Calculations on N,N-dimethylaniline adsorbed on methylated amorphous SiO₂ with 2.8 Si-CH₃/nm² and 1.4 OH/nm² (model of SiOCH) (1.45 nm² supercell) with transition-state theory on r²SCAN+rVV10 (remark: not checked against measurements; one patch of a glass that a learned potential made; the slab may have a lower form) yield a molecular desorption activation energy from the local Arrhenius slope at 250 °C of 0.79 eV, a log10 A (s⁻¹), molecular desorption, 250 °C of 18.3, a 150 °C rate constant for desorption as the intact molecule, as log10(k/s⁻¹) of 8.9, a 250 °C rate constant for desorption as the intact molecule, as log10(k/s⁻¹) of 10.7, a 350 °C rate constant for desorption as the intact molecule, as log10(k/s⁻¹) of 11.9 and a 450 °C rate constant for desorption as the intact molecule, as log10(k/s⁻¹) of 12.8. With transition-state theory on r²SCAN+rVV10, we obtain for tetrakis(dimethylamido)hafnium adsorbed on a full inhibitor layer of benzaldehyde (bound by benzaldehyde → C7H5O* + ½ H2; 2.5 per nm²) on bare ruthenium(0001) (1.57 nm² supercell) (remark: not checked against measurements; with estimated vibrations) a molecular desorption activation energy from the local Arrhenius slope at 250 °C of 0.82 eV, a log10 A (s⁻¹), molecular desorption, 250 °C of 19.1, a 150 °C rate constant for desorption as the intact molecule, as log10(k/s⁻¹) of 9.3, a 250 °C rate constant for desorption as the intact molecule, as log10(k/s⁻¹) of 11.2 and a 350 °C rate constant for desorption as the intact molecule, as log10(k/s⁻¹) of 12.4. Calculations on tetrakis(dimethylamido)hafnium adsorbed on a full inhibitor layer of benzenethiol (bound by PhSH → C6H5* + S* + ½ H2; 2.0 per nm²) on bare tungsten(110) (1.48 nm² supercell) with transition-state theory on optB88-vdW//r²SCAN+rVV10 (remark: not checked against measurements; with estimated vibrations) yield a molecular desorption activation energy from the local Arrhenius slope at 250 °C of 1.01 eV, a 150 °C rate constant for desorption as the intact molecule, as log10(k/s⁻¹) of 7.0, a 250 °C rate constant for desorption as the intact molecule, as log10(k/s⁻¹) of 9.4 and a 350 °C rate constant for desorption as the intact molecule, as log10(k/s⁻¹) of 10.9. With transition-state theory on r²SCAN+rVV10, we obtain for Mo(C6H6)2 adsorbed on a full inhibitor layer of aniline (bound by aniline → C6H6N* + ½ H2; 4.5 per nm²) on bare TiN(100) (1.78 nm² cell) (remark: not checked against measurements; a structure isn't fully relaxed; with estimated vibrations) a molecular desorption activation energy from the local Arrhenius slope at 250 °C of 0.49 eV, a log10 A (s⁻¹), molecular desorption, 250 °C of 16.4, a 150 °C rate constant for desorption as the intact molecule, as log10(k/s⁻¹) of 10.5, a 250 °C rate constant for desorption as the intact molecule, as log10(k/s⁻¹) of 11.7 and a 350 °C rate constant for desorption as the intact molecule, as log10(k/s⁻¹) of 12.4. Calculations on (cyclopentadienyl)tris(dimethylamido)hafnium adsorbed on a full inhibitor layer of CF3COOH (bound by CF3COOH + OH* → C2O2F3* + H2O; 4.2 per nm²) on non-crystalline HfO₂ with 6.7 surface OH groups per square nanometer (1.19 nm² supercell) with transition-state theory on optB88-vdW//r²SCAN+rVV10 (remark: not checked against measurements; one patch of a glass that a learned potential made; with estimated vibrations) yield a molecular desorption activation energy from the local Arrhenius slope at 250 °C of 0.88 eV, a 150 °C rate constant for desorption as the intact molecule, as log10(k/s⁻¹) of 8.6, a 250 °C rate constant for desorption as the intact molecule, as log10(k/s⁻¹) of 10.6 and a 350 °C rate constant for desorption as the intact molecule, as log10(k/s⁻¹) of 12.0. With transition-state theory on r²SCAN+rVV10, we obtain for bis(cyclopentadienyl)dihydridomolybdenum adsorbed on a full inhibitor layer of acetic acid (bound by AcOH + OH* → C2H3O2* + H2O; 5.4 per nm²), less one molecule per cell, on non-crystalline Al₂O₃ with 7.2 surface OH groups per square nanometer (1.11 nm² supercell) (remark: not checked against measurements; one patch of a glass that a learned potential made; the reference layer relaxed to a lower form; the slab has a lower form; with estimated vibrations) a molecular desorption activation energy from the local Arrhenius slope at 250 °C of 0.68 eV, a log10 A (s⁻¹), molecular desorption, 250 °C of 17.0, a 150 °C rate constant for desorption as the intact molecule, as log10(k/s⁻¹) of 8.9, a 250 °C rate constant for desorption as the intact molecule, as log10(k/s⁻¹) of 10.5 and a 350 °C rate constant for desorption as the intact molecule, as log10(k/s⁻¹) of 11.5. With transition-state theory on rev-vdW-DF2//r²SCAN+rVV10, we obtain for dicarbonyl(cyclopentadienyl)(ethyl)ruthenium adsorbed on amorphous Si3N4 with 4.3 NH2 and 4.3 NH per nm² (1.16 nm² cell) (remark: not checked against measurements; one patch of a glass that a learned potential made; the slab has a lower form) a molecular desorption activation energy from the local Arrhenius slope at 250 °C of 0.59 eV, a 150 °C rate constant for desorption as the intact molecule, as log10(k/s⁻¹) of 10.6, a 250 °C rate constant for desorption as the intact molecule, as log10(k/s⁻¹) of 12.0 and a 350 °C rate constant for desorption as the intact molecule, as log10(k/s⁻¹) of 12.9. Calculations on (1-ethyl-1,4-cyclohexadiene)(ethylbenzene)ruthenium adsorbed on bare molybdenum(110) (1.12 nm² supercell) with transition-state theory on r²SCAN+rVV10 (remark: crowded by its periodic images; the adsorbed molecule has a nearly broken bond) yield a molecular desorption activation energy from the local Arrhenius slope at 250 °C of 4.70 eV, a log10 A (s⁻¹), molecular desorption, 250 °C of 18.5, a 150 °C rate constant for desorption as the intact molecule, as log10(k/s⁻¹) of -37.5, a 250 °C rate constant for desorption as the intact molecule, as log10(k/s⁻¹) of -26.8, a 350 °C rate constant for desorption as the intact molecule, as log10(k/s⁻¹) of -19.5 and a 450 °C rate constant for desorption as the intact molecule, as log10(k/s⁻¹) of -14.3. With transition-state theory on r²SCAN+rVV10, we obtain for MoCl5 adsorbed on a full inhibitor layer of bis(dimethylamino)dimethylsilane (bound by SiMe2(NMe2)2 + 2 H* → SiC4H13N* + C2H7N; 2.0 per nm²) on native oxide of tungsten, modeled as amorphous WO₃ with 4.1 OH per nm² (1.46 nm² supercell) (remark: not checked against measurements; one patch of a glass that a learned potential made; other bonds change too; with estimated vibrations) a molecular desorption activation energy from the local Arrhenius slope at 400 °C of 0.54 eV, a log10 A (s⁻¹), molecular desorption, 400 °C of 16.5, a 250 °C rate constant for desorption as the intact molecule, as log10(k/s⁻¹) of 11.3 and a 400 °C rate constant for desorption as the intact molecule, as log10(k/s⁻¹) of 12.5.